Calculated properties

When Nb2CuZn3 (space group P6_3/mmc) is calculated with r2SCAN, the V/N is 14 Å^3/atom. We ran HSEsol on YTa2O5N (space group Pc) and found that its V/N is 12 Å^3/atom. When LiInP (space group P-3m1) is calculated with HSE06, the V/N is 21 Å^3/atom. We ran revTPSS on InRhO3 perovskite and found that its V/N is 11 Å^3/atom.